Calculated properties

Within r2SCAN+D3(BJ), a sheet of monoclinic Sn₂S₃Se (#12) (1 layer) is found to have a computed band gap of 1.38 eV.
Within HSE12s, N replacing O (N_O) (site 1 of 6) in triclinic Hg₂CdSeO₆ (#2) (1 in 24) is found to have a computed widest gap near the Fermi level of 2.756 eV, a computed gap between filled and empty levels of 2.756 eV, a net spin moment of the cell of 1 μB and a largest spin moment on one atom of 0.653 μB.
Y replacing Zr (Y_Zr) (site 1 of 2) in tetragonal Co₅Zr₄Hf (#123) (1 in 16) was studied in MACE-MPA-0 (machine-learned potential), where its substitution energy equals 0.37 eV.
A neutral Ir-site vacancy (V_Ir) in trigonal Ir₃HfB₄ (#147) (48-atom cell, from the pure elements) was studied in PET-OMat-S (machine-learned potential), where its defect formation energy equals 2.81 eV.
orthorhombic TiWO₄(110) surface (#26) (3.6 Å film) was studied in r2SCAN+rVV10, where its electron affinity equals 4.42 eV.
Within DFT (PBEsol), V substituting for Zn in Hg2Zn2SeTe3 (P-4m2) (1 in 8) is found to have a net spin moment of the cell of 2.926 μB and a largest spin moment on one atom of 2.303 μB.
A neutral As-on-N antisite (site 2 of 3) in Ga2NAs (Pm) (24-atom cell, from the pure elements) was studied in MACE-MPA-0 (machine-learned potential), where its defect formation energy equals -0.30 eV.
Nb substituting for V (next to 4 Ti and 4 V) in TiV2Ir (F-43m) (1 in 16) was studied in r2SCAN+rVV10, where its density of states within about 0.4 eV of the Fermi level equals 0.803 states/eV per atom.
Within DFT (PBEsol), a (110) film of FeCo5Al4 (about 8 Å thick, with Zn for the outermost Al) is found to have a density of states within about 0.2 eV of the Fermi level of 0.849 states/eV per atom and a largest spin moment on one atom of 2.857 μB.
monoclinic CaAs₂ (#11) was studied in DFT (PBEsol), where its shear modulus (Hill average) equals 27.51 GPa, its Young's modulus (Hill average) equals 69.70 GPa, its Poisson's ratio (Hill average) equals 0.267, its longitudinal speed of sound in a polycrystal equals 4.253 km/s, its transverse speed of sound in a polycrystal equals 2.399 km/s and its elastic Debye temperature equals 283.6 K.
F substituting for N (next to 3 Hf and 3 Sc) in Sc3Hf2N4 (C2/m) (1 in 12) was studied in r2SCAN meta-GGA, where its lattice constant a equals 10.66 Å, its lattice constant b equals 3.218 Å, its lattice constant c equals 7.861 Å, its mean distance from the doped site to its 6 nearest neighbours equals 2.372 Å and its change in volume per atom equals 0.567 %.
Within rVV10, Sb replacing Sn (Sb_Sn) (site 1 of 2) in monoclinic SnCdO₂ (#11) (1 in 8) is found to have a computed widest gap near the Fermi level of 0.879 eV and a computed gap between filled and empty levels of 0.000 eV.
Se replacing P (Se_P) in hexagonal TiHfAsP (#186) (1 in 8) was studied in r2SCAN+rVV10 (remark: doubtful: it includes the strain energy of another functional's geometry), where its substitution energy equals 0.64 eV.
Within PBEsol+D3, a neutral Br interstitial in CsSn2Br5 (Fmmm) (32-atom cell, from the pure elements) (remark: doubtful: it includes the strain energy of another functional's geometry) is found to have a defect formation energy of -0.09 eV.
hexagonal In₃Pd₂RuMg₃ (#189) was studied in r2SCAN meta-GGA, where its bulk modulus equals 92 GPa.
Within SevenNet-0 (machine-learned potential), hexagonal Sn₂Al₃RhLa₃ (#189) is found to have an elastic constant C44 of 26.04 GPa, a Poisson's ratio (Hill average) of 0.405, a longitudinal speed of sound in a polycrystal of 3.551 km/s, a transverse speed of sound in a polycrystal of 1.421 km/s and an elastic Debye temperature of 164.5 K.